Q: What does r²SCAN + transition-state theory with a kT/h prefactor give for a Si dangling bond (backed by one Ge, one O and one Si) near the interface of SiO2 on Si0.5Ge0.5(001) strained to Si (0.7 Å into the Si0.5Ge0.5 from interface 2, total charge 0, reaction: Si• + H2 → Si-H + H) (remark: one path at one site in one model; the released atom ends up bonded, not free; the same calculation in HSE06 missed its lab check)?
A: The log10 of the ZPE-corrected forward rate constant in s⁻¹ at 125 °C is 9.4 and the log10 of the ZPE-corrected forward rate constant in s⁻¹ at 400 °C is 11.1.

Q: What does transition-state theory on rev-vdW-DF2//r²SCAN+rVV10 give for the reaction N-H* + Ti(NMe2)4 → N-Ti(NMe2)3* + HNMe2 (Ti(NMe2)4 = tetrakis(dimethylamido)titanium) at a full inhibitor layer of acetylacetone (enol) (bound by Hacac + NH2* → C5H7O2* + NH3; 3.4 per nm²) on amorphous Si$_{3}$N$_{4}$ with 4.3×10¹⁴ cm⁻² NH$_{2}$ and 4.3×10¹⁴ cm⁻² NH (1.16 nm² cell, gas at 10 Pa) (remark: not checked against measurements; from a constrained structure, not a true saddle; its edge-sharing tetrahedra may be unusually reactive; one patch of a glass that a learned potential made; the slab has a lower form; with estimated vibrations)?
A: The log k (base 10, k in s⁻¹) for the surface reaction from the adsorbed state at 250 °C is -58.2.